We ran r2SCAN+rVV10 on an isolated slab with 6 metal-atom layers built from bulk ferroelectric Pca21 HfO2 in the (100) orientation (polarization along c, 1×2 supercell, unpassivated, 1 Si on Hf sites per 51 Å², in the surface cation layer) (remark: not checked against measurements; the doped film is only metastable) and found that its mean Δ bond vector, doped vs undoped, in cation layer 1 from the dopant-side face is 0.27 Å, its mean Δ bond vector, doped vs undoped, in cation layer 2 from the dopant-side face is 0.19 Å, its mean Δ bond vector, doped vs undoped, in cation layer 3 from the dopant-side face is 0.05 Å, its mean Δ bond vector, doped vs undoped, in cation layer 4 from the dopant-side face is 0.02 Å, its mean Δ bond vector, doped vs undoped, in cation layer 5 from the dopant-side face is 0.02 Å and its mean Δ bond vector, doped vs undoped, in cation layer 6 from the dopant-side face is 0.01 Å.
When an unsupported 6-cation-layer Hf0.5Zr0.5O2 (101) slab cleaved from the tetragonal P42/nmc phase (hkl referred to a 3.6×3.6×5.2 Å cell, Hf/Zr alternating planes, clean surfaces, 2 Gd substituting Hf and 1 O vacancy per 45 Å², dopants in cation layer 2) is calculated with r2SCAN+rVV10 (remark: not checked against measurements), the mean Δ bond vector, doped vs undoped, in cation layer 1 from the dopant-side face is 0.52 Å, the mean Δ bond vector, doped vs undoped, in cation layer 2 from the dopant-side face is 0.33 Å, the mean Δ bond vector, doped vs undoped, in cation layer 3 from the dopant-side face is 0.13 Å, the mean Δ bond vector, doped vs undoped, in cation layer 4 from the dopant-side face is 0.06 Å, the mean Δ bond vector, doped vs undoped, in cation layer 5 from the dopant-side face is 0.03 Å and the mean Δ bond vector, doped vs undoped, in cation layer 6 from the dopant-side face is 0.02 Å.